DFT results

Calculations on Ge₅Si₁₁ in #8 with r²SCAN yield a mean phonon frequency ⟨ω⟩ for Ge atoms of 192 cm-1 and a mean phonon frequency ⟨ω⟩ for Si atoms of 336 cm-1.

With r2SCAN+U, we obtain for ErCrO4 in I41/a a mean phonon frequency ⟨ω⟩ for Er atoms of 128 cm-1, a mean phonon frequency ⟨ω⟩ for Cr atoms of 381 cm-1 and a mean phonon frequency ⟨ω⟩ for O atoms of 445 cm-1.

With r²SCAN, we obtain for Hf(SO₄)₂ (hafnium disulfate) in #62 a mean phonon frequency ⟨ω⟩ for Hf atoms of 155 cm-1, a mean phonon frequency ⟨ω⟩ for S atoms of 710 cm-1 and a mean phonon frequency ⟨ω⟩ for O atoms of 527 cm-1.

With r²SCAN, we obtain for Sr₅Sn₃ in #140 a DOS-weighted average phonon frequency ωav of 91 cm-1, a Debye characteristic temperature from the first moment of the phonon spectrum of 174 K, a largest frequency gap in the phonon band structure of 24 cm-1, a zero-point vibrational energy (ZPVE) of 16.9 meV/atom and a specific heat capacity at constant volume cV (T = 298 K) of 0.247 J/g·K.

With r²SCAN, we obtain for Y₂ZnS₄ in #62 a mean phonon frequency ⟨ω⟩ for Y atoms of 141 cm-1, a mean phonon frequency ⟨ω⟩ for Zn atoms of 144 cm-1 and a mean phonon frequency ⟨ω⟩ for S atoms of 235 cm-1.

Calculations on Ti3NbC4 in Cmmm with r²SCAN yield a mean phonon frequency ⟨ω⟩ for Ti atoms of 291 cm-1, a mean phonon frequency ⟨ω⟩ for Nb atoms of 220 cm-1 and a mean phonon frequency ⟨ω⟩ for C atoms of 586 cm-1.

Calculations on K₂B₆H₆ (potassium closo-hexaborate) in #225 with r²SCAN yield a mean phonon frequency ⟨ω⟩ for K atoms of 105 cm-1, a mean phonon frequency ⟨ω⟩ for B atoms of 672 cm-1 and a mean phonon frequency ⟨ω⟩ for H atoms of 1300 cm-1.

With r²SCAN, we obtain for larnite (calcium orthosilicate) a mean phonon frequency ⟨ω⟩ for Ca atoms of 216 cm-1, a mean phonon frequency ⟨ω⟩ for Si atoms of 596 cm-1 and a mean phonon frequency ⟨ω⟩ for O atoms of 454 cm-1.

With r²SCAN, we obtain for V₄SiTe₄S₄ in #216 a DOS-weighted average phonon frequency ωav of 206 cm-1, a Debye characteristic temperature from the first moment of the phonon spectrum of 396 K, a largest frequency gap in the phonon band structure of 48 cm-1, a zero-point vibrational energy (ZPVE) of 38.4 meV/atom and a specific heat capacity at constant volume cV (T = 298 K) of 0.337 J/g·K.

Calculations on MgCd2S3 in Cmc21 with r²SCAN yield a mean phonon frequency ⟨ω⟩ for Mg atoms of 259 cm-1, a mean phonon frequency ⟨ω⟩ for Cd atoms of 98 cm-1 and a mean phonon frequency ⟨ω⟩ for S atoms of 244 cm-1.

Calculations on ZnPtIrO₆ in #163 with r²SCAN yield a DOS-weighted average phonon frequency ωav of 375 cm-1, a Debye characteristic temperature from the first moment of the phonon spectrum of 720 K, a largest frequency gap in the phonon band structure of 96 cm-1, a zero-point vibrational energy (ZPVE) of 69.8 meV/atom and a specific heat capacity at constant volume cV (T = 298 K) of 0.304 J/g·K.

Calculations on orthorhombic perovskite sodium iron trifluoride with r2SCAN+U yield a mean phonon frequency ⟨ω⟩ for Na atoms of 182 cm-1, a mean phonon frequency ⟨ω⟩ for Fe atoms of 221 cm-1 and a mean phonon frequency ⟨ω⟩ for F atoms of 258 cm-1.

Calculations on MgIn₂S₄ (magnesium thioindate) in #121 with r2SCAN+rVV10 yield a mean phonon frequency ⟨ω⟩ for Mg atoms of 261 cm-1, a mean phonon frequency ⟨ω⟩ for In atoms of 126 cm-1 and a mean phonon frequency ⟨ω⟩ for S atoms of 245 cm-1.

Calculations on Ga₄As₃N in #215 with r²SCAN yield a mean phonon frequency ⟨ω⟩ for Ga atoms of 181 cm-1, a mean phonon frequency ⟨ω⟩ for As atoms of 190 cm-1 and a mean phonon frequency ⟨ω⟩ for N atoms of 442 cm-1.

With r2SCAN+rVV10, we obtain for ZnIn₂Se₄ (zinc indium selenide) in #82 a mean phonon frequency ⟨ω⟩ for Zn atoms of 143 cm-1, a mean phonon frequency ⟨ω⟩ for In atoms of 126 cm-1 and a mean phonon frequency ⟨ω⟩ for Se atoms of 148 cm-1.

Calculations on Ga(SO₄)F in #15 with r²SCAN yield a mean phonon frequency ⟨ω⟩ for Ga atoms of 239 cm-1, a mean phonon frequency ⟨ω⟩ for S atoms of 708 cm-1, a mean phonon frequency ⟨ω⟩ for O atoms of 537 cm-1 and a mean phonon frequency ⟨ω⟩ for F atoms of 329 cm-1.

With r²SCAN, we obtain for EuFe₂As₂ (europium iron arsenide) in #139 a DOS-weighted average phonon frequency ωav of 155 cm-1, a Debye characteristic temperature from the first moment of the phonon spectrum of 298 K, a largest frequency gap in the phonon band structure of 0 cm-1, a zero-point vibrational energy (ZPVE) of 28.8 meV/atom and a specific heat capacity at constant volume cV (T = 298 K) of 0.285 J/g·K.

With r²SCAN, we obtain for apatite pentacalcium fluoride triphosphate a mean phonon frequency ⟨ω⟩ for Ca atoms of 213 cm-1, a mean phonon frequency ⟨ω⟩ for P atoms of 649 cm-1, a mean phonon frequency ⟨ω⟩ for O atoms of 496 cm-1 and a mean phonon frequency ⟨ω⟩ for F atoms of 236 cm-1.

With r²SCAN, we obtain for Ru₅Si₃ in #55 a mean phonon frequency ⟨ω⟩ for Ru atoms of 184 cm-1 and a mean phonon frequency ⟨ω⟩ for Si atoms of 295 cm-1.

Calculations on YAlS₃ in #62 with r²SCAN yield a mean phonon frequency ⟨ω⟩ for Y atoms of 138 cm-1, a mean phonon frequency ⟨ω⟩ for Al atoms of 257 cm-1 and a mean phonon frequency ⟨ω⟩ for S atoms of 247 cm-1.

With r²SCAN, we obtain for MoAl₁₂ in #204 a mean phonon frequency ⟨ω⟩ for Mo atoms of 208 cm-1 and a mean phonon frequency ⟨ω⟩ for Al atoms of 240 cm-1.

Calculations on Mn₂SnS₆ in #12 with r2SCAN+rVV10 yield a mean phonon frequency ⟨ω⟩ for Mn atoms of 226 cm-1, a mean phonon frequency ⟨ω⟩ for Sn atoms of 140 cm-1 and a mean phonon frequency ⟨ω⟩ for S atoms of 253 cm-1.

Calculations on Sr₃PBr₃ in #214 with r2SCAN+rVV10 yield a mean phonon frequency ⟨ω⟩ for Sr atoms of 115 cm-1, a mean phonon frequency ⟨ω⟩ for P atoms of 228 cm-1 and a mean phonon frequency ⟨ω⟩ for Br atoms of 89 cm-1.

With r2SCAN+U, we obtain for KCr(SO₄)₂ (anhydrous chrome alum) in #147 a mean phonon frequency ⟨ω⟩ for K atoms of 101 cm-1, a mean phonon frequency ⟨ω⟩ for Cr atoms of 315 cm-1, a mean phonon frequency ⟨ω⟩ for S atoms of 689 cm-1 and a mean phonon frequency ⟨ω⟩ for O atoms of 521 cm-1.